Computed values

The (001) facet of FeNbGe [Pnma] (10.5 Å film) was studied in r²SCAN, where its surface energy equals 1.58 J/m².
Within r²SCAN, the (311) surface of MoCr [Fd-3m] (7.2 Å film) is found to have a surface energy of 3.47 J/m².
The (110) facet of HgAg2GeS2Se2 [Fmm2] (11.5 Å film) was studied in optPBE-vdW (remark: doubtful: it includes the strain energy of another functional's geometry), where its surface energy equals 0.48 J/m².
Within DFT-LDA, the (311) facet of L12 Rh3Nb (5.8 Å film) (remark: doubtful: it includes the strain energy of another functional's geometry) is found to have a surface energy of 3.41 J/m².
Within DFT-LDA, the (10-10) facet of In3CuCa3Si2 [P-62m] (6.2 Å film) (remark: doubtful: it includes the strain energy of another functional's geometry) is found to have a surface energy of 1.15 J/m².
Within BEEF-vdW, the (100) facet of Sr3NaSb2H [Immm] (11.8 Å film) (remark: doubtful: it includes the strain energy of another functional's geometry) is found to have a surface energy of 0.85 J/m².
Within HSE, the (001) surface of Ca2ZnO3 [Immm] (14.5 Å film) is found to have a surface energy of 1.44 J/m².
The (11-20) facet of AgPdZr [P6_3/mmc] (7.1 Å film) was studied in HSE03 (remark: doubtful: it includes the strain energy of another functional's geometry), where its surface energy equals 1.41 J/m².
The (110) facet of InZnY2 [Fm-3m] (12.8 Å film) was studied in MACE-MPA-0 (machine-learned potential), where its surface energy equals 0.97 J/m².
The (110) facet of Mo2Ta [P4/mmm] (4.5 Å film) was studied in r²SCAN, where its surface energy equals 2.99 J/m².
The (010) facet of Ga8Cu3Pd2 [Cmmm] (18.4 Å film) was studied in GGA-PBEsol, where its surface energy equals 1.22 J/m².
The (010) surface of Zr2CoGe [P21/m] (11.2 Å film) was studied in MACE-MPA-0 (machine-learned potential), where its surface energy equals 1.75 J/m².
The (001) surface of IrBiO4 [P21/c] (11.0 Å film) was studied in vdW-DF-cx (remark: doubtful: it includes the strain energy of another functional's geometry), where its surface energy equals 1.03 J/m².
The (110) facet of VCsCl6 [F-43m] (10.6 Å film) was studied in BEEF-vdW (remark: doubtful: it includes the strain energy of another functional's geometry), where its surface energy equals 0.10 J/m².
The (100) surface of LaCoBN [P4/nmm] (12.9 Å film) was studied in DFT-LDA (remark: doubtful: it includes the strain energy of another functional's geometry), where its surface energy equals 2.11 J/m².
The (11-20) facet of ZnHgBe2Te4 [P3m1] (10.4 Å film) was studied in vdW-DF3-opt1 (remark: doubtful: it includes the strain energy of another functional's geometry), where its surface energy equals 0.27 J/m².